Calculated properties

Task: estimate the DFT (r2SCAN) result for the (101̄0) face of MgCu₂ in P6₃/mmc (t_film = 12.8 Å).
Answer: workfunction 3.80 eV

Task: estimate the DFT (r2SCAN) result for a slab cut parallel to the (101) plane of HfTiSi (around 10 Å in thickness, indices relative to the ordered structure's axes, outermost Ti exchanged for V) (remark: doubtful).
Answer: workfunction 3.33 eV

Task: estimate the hybrid DFT (HSE06) result for the (101̄0) face of Hf₆PtSe₂ in P6̄2m (t_film = 6.4 Å).
Answer: workfunction 3.83 eV

Q: What does r2SCAN+SOC give for the (010) face of NbMo₄ in Fmmm (t_film = 6.7 Å)?
A: The workfunction is 4.70 eV.

Task: estimate the DFT (PBEsol) result for a slab cut parallel to the (101̄0) plane of Ti₃Pd₃Ge₂Si (with a thickness of about 11 Å, orientation given in the ordered crystal's own axes).
Answer: workfunction 3.80 eV

Q: What does r2SCAN+rVV10 give for a freestanding sheet of MnTe₂ (manganese ditelluride) in P3̄m1 (2L)?
A: The workfunction is 4.98 eV.

Q: What does vdW-DF-cx give for the (112̄0) face of CoAuIn in P3m1 (t_film = 8.9 Å)?
A: The workfunction is 4.37 eV.

Q: What does SOGGA give for the (001) surface of SrAu3Sn3 in Pmmn (9.5 Å film)?
A: The workfunction is 4.30 eV.

Task: estimate the HSE06+D3(BJ) result for a sheet of HfNbS2Te2 in P2/m (2 layers).
Answer: workfunction 4.78 eV

Q: What does DFT (r2SCAN) give for a slab cut parallel to the (100) plane of Fe₄Pt₂Pd₂Ni (with a thickness of about 11 Å, orientation given in the ordered crystal's own axes)?
A: The workfunction is 4.44 eV.

Task: estimate the DFT (r2SCAN) result for a slab cut parallel to the (101̄0) plane of BaCa₃Pd (with a thickness of about 14 Å, orientation given in the ordered crystal's own axes).
Answer: workfunction 2.46 eV

Task: estimate the DFT (PBEsol) result for the (001) surface of Y6AuAg5 in P2/m (22.8 Å film).
Answer: workfunction 3.40 eV